DFT results

crystal & system & functional & remark & result \\
\hline
Si-terminated C49-TiSi2(021) with Sn in place of one Si atom 5.1 Å below the surface & setting with a < c < b & r2SCAN+rVV10 on rescaled rev-vdW-DF2 geometries & the same calculation in rev-vdW-DF2 missed its lab check on pure metals; the real surface would probably be partly covered by its own adatoms & substitution energy (Sn taken from solid α-Sn, Si returned to solid Si) 1.28 eV \\
N-terminated (10-11) surface of epsilon-phase TaN containing one Pd-on-Ta point defect at a depth of 3.3 Å & - & r2SCAN+rVV10 on rescaled rev-vdW-DF2 geometries & the same calculation in rev-vdW-DF2 missed its lab check on pure metals & substitution energy (Pd taken from solid Pd, Ta returned to solid Ta) 3.84 eV \\
Rh_Co in CoSi(100) (Co/Si-terminated, site depth 4.3 Å) & - & RPBE on rescaled rev-vdW-DF2 geometries & the same calculation in rev-vdW-DF2 missed its lab check on pure metals; the clean slab may be magnetic & substitution energy (Rh taken from solid Rh, Co returned to ferromagnetic solid Co) -0.12 eV \\
zirconium incorporated at one Si lattice site 2.5 Å beneath the Si-terminated (112) surface of WSi2 (tetragonal) & - & BEEF-vdW on rescaled rev-vdW-DF2 geometries & the same calculation in rev-vdW-DF2 missed its lab check on pure metals; metastable, as a structure with a displaced host atom lies lower & substitution energy (Zr taken from solid Zr, Si returned to solid Si) 1.26 eV; segregation energy (from the like site 4.4 Å deep, negative if this site is favored) -0.20 eV \\
single H_Ni substitutional defect in the first atomic layer of ferromagnetic Ni(111) & H in a side position in the vacancy, including vacancy formation & rev-vdW-DF2 & this method missed its lab check on pure metals; metastable, as the impurity lies lower away from the site & substitution energy (H taken from gaseous ½ H2, Ni returned to ferromagnetic solid Ni) 0.67 eV; segregation energy (from the like site 4.0 Å deep, negative if this site is favored) -0.73 eV \\
substitutional Nb at the Co site 0.2 Å below the Al/Co-terminated CoAl(110) surface & - & rev-vdW-DF2 & this method missed its lab check on pure metals & substitution energy (Nb taken from solid Nb, Co returned to ferromagnetic solid Co) 1.34 eV; segregation energy (from the like site 4.1 Å deep, negative if this site is favored) -1.42 eV \\
Ta-site Bi in amorphous Ta4N & sample mean, one value per site & PBEsol on r2SCAN geometries & not checked against measurements; a learned potential made the glass & substitution energy (against bulk Bi and bulk Ta) 2.01 eV \\
Ta-site Pt in amorphous TaB2 & sample mean, one value per site & RPBE on r2SCAN geometries & not checked against measurements; a learned potential made the glass & substitution energy (against bulk Pt and bulk Ta) 1.70 eV \\
sulfur replacing one silicon atom 4.5 Å beneath the tetragonal MoSi2(110) surface terminated by molybdenum and silicon & - & r2SCAN+rVV10 on rescaled rev-vdW-DF2 geometries & the same calculation in rev-vdW-DF2 missed its lab check on pure metals & substitution energy (S taken from gaseous H2S minus H2, Si returned to solid Si) 1.35 eV \\
Ag substituting for one Si atom in the top layer of Si/Ti-terminated Ti5Si3(0001) & optimized geometry has Ag off its nominal site & BEEF-vdW on rescaled rev-vdW-DF2 geometries & the same calculation in rev-vdW-DF2 missed its lab check on pure metals & substitution energy (Ag taken from solid Ag, Si returned to solid Si) 1.63 eV; segregation energy (from the like site 5.1 Å deep, negative if this site is favored) -1.44 eV \\
Sc in place of one Rh atom 0.7 Å below the stepped Rh(211) surface & - & BEEF-vdW on rescaled rev-vdW-DF2 geometries & the same calculation in rev-vdW-DF2 missed its lab check on pure metals & substitution energy (Sc taken from solid Sc, Rh returned to solid Rh) -2.72 eV; segregation energy (from the like site 4.5 Å deep, negative if this site is favored) -0.75 eV \\
Al-terminated γ-TiAl(110) with one Al atom replaced by Rh at a depth of 2.7 Å & indexing convention: 4 atoms per unit cell & r2SCAN+rVV10 on rescaled rev-vdW-DF2 geometries & the same calculation in rev-vdW-DF2 missed its lab check on pure metals; the slab may have a lower magnetic state & substitution energy (Rh taken from solid Rh, Al returned to solid Al) -0.60 eV; segregation energy (from the like site 5.5 Å deep, negative if this site is favored) -0.09 eV \\
substitutional Ta replacing one N atom at a depth of 4.3 Å beneath the TiN(100) surface & optimized geometry has Ta off its nominal site & RPBE on rescaled rev-vdW-DF2 geometries & the same calculation in rev-vdW-DF2 missed its lab check on pure metals & substitution energy (Ta taken from solid Ta, N returned to gaseous NH3 minus 3/2 H2) 10.46 eV \\
one rhodium atom incorporated on the aluminum sublattice in the outermost plane of the aluminum-terminated (100) face of RuAl & - & r2SCAN+rVV10 on rescaled rev-vdW-DF2 geometries & the same calculation in rev-vdW-DF2 missed its lab check on pure metals & substitution energy (Rh taken from solid Rh, Al returned to solid Al) 2.18 eV; segregation energy (from the like site 5.8 Å deep, negative if this site is favored) -0.20 eV \\
Pt_Si in TiSi(210) (Si/Ti-terminated, site depth 5.0 Å) & axes b < c < a & rev-vdW-DF2 & this method missed its lab check on pure metals & substitution energy (Pt taken from solid Pt, Si returned to solid Si) 0.48 eV \\
B on Mo's site in amorphous MoN & mean over sites & r2SCAN & not checked against measurements; a learned potential made the glass; the glass settled further at some sites & substitution energy (against bulk B and bulk Mo) 0.92 eV \\